Calculated properties

1. NiSiSe3 (space group C2/m): r²SCAN+rVV10 bulk elastic modulus 26 GPa
2. ZnP2S6 (space group C2/c): r2SCAN meta-GGA bulk elastic modulus 28 GPa
3. VRh6Ga intermetallic (space group P4/mmm): r2SCAN meta-GGA bulk elastic modulus 255 GPa
4. Zr6SnBi2 intermetallic (space group P-62m): r2SCAN meta-GGA bulk elastic modulus 108 GPa
5. NdCl3·6H2O (space group P2/c): r²SCAN+rVV10 bulk elastic modulus 26 GPa
6. SrAg2BSe4 (space group I222): r2SCAN meta-GGA bulk elastic modulus 56 GPa
7. strontium gold phosphide SrAuP (space group P-6m2): r2SCAN meta-GGA bulk elastic modulus 71 GPa
8. magnesium nickel phosphide Mg5Ni9P7 (space group P-6): r2SCAN meta-GGA bulk elastic modulus 145 GPa
9. LiTaIrGa (space group F-43m): r2SCAN meta-GGA bulk elastic modulus 193 GPa
10. Nb4GaAl (space group P4/mcc): r2SCAN meta-GGA bulk elastic modulus 172 GPa
11. Nb6Mo5Mn intermetallic (space group Immm): r2SCAN meta-GGA bulk elastic modulus 192 GPa
12. Bi2SbTe3 (space group P-3m1): r²SCAN+rVV10 bulk elastic modulus 33 GPa
13. Mn4GeSe8 (space group R-3m): r2SCAN meta-GGA bulk elastic modulus 39 GPa
14. TbInO3 (space group P63cm): r2SCAN meta-GGA bulk elastic modulus 160 GPa
15. YMg2GeN (space group P4/mmm): r2SCAN meta-GGA bulk elastic modulus 96 GPa
16. Sc3Au4Al2 (space group C2/m): r2SCAN meta-GGA bulk elastic modulus 108 GPa
17. MnCu6Zn2 intermetallic (space group C2/m): r2SCAN meta-GGA bulk elastic modulus 138 GPa
18. Be3(AsO4)2·2H2O (space group C2/c): r2SCAN meta-GGA bulk elastic modulus 47 GPa
19. CaLaCuIn intermetallic (space group F-43m): r2SCAN meta-GGA bulk elastic modulus 48 GPa
20. ordered Sr0.5Ca0.5Bi2 (space group Pm): r²SCAN+rVV10 bulk elastic modulus 38 GPa
21. strontium magnesium tungsten oxide Sr2MgWO6 (space group Fm-3m): r2SCAN meta-GGA bulk elastic modulus 146 GPa
22. Ru2ZnB (space group Cmcm): r2SCAN meta-GGA bulk elastic modulus 241 GPa
23. ordered Cd0.5Zn0.5Te (space group Cm): r²SCAN+rVV10 bulk elastic modulus 46 GPa
24. strontium rhodium germanide SrRhGe2 (space group Cmcm): r2SCAN meta-GGA bulk elastic modulus 85 GPa
25. AgGa5Se8 (space group P-42m): r²SCAN+rVV10 bulk elastic modulus 43 GPa
26. GeIrSe (space group P21): r2SCAN meta-GGA bulk elastic modulus 147 GPa
27. CsCdAsS3 (space group P21/c): r²SCAN+rVV10 bulk elastic modulus 18 GPa
28. barium aluminum niobium oxide Ba2AlNbO6 (space group Fm-3m): r2SCAN meta-GGA bulk elastic modulus 175 GPa
29. holmium vanadium boride HoVB4 (space group Pbam): r2SCAN meta-GGA bulk elastic modulus 219 GPa
30. ScRh2Pt intermetallic (space group P4/mmm): r2SCAN meta-GGA bulk elastic modulus 211 GPa
31. calcium ruthenium gallium phosphide CaRu2GaP (space group I4mm): r2SCAN meta-GGA bulk elastic modulus 114 GPa
32. Y2CSe (space group R-3m): r2SCAN meta-GGA bulk elastic modulus 103 GPa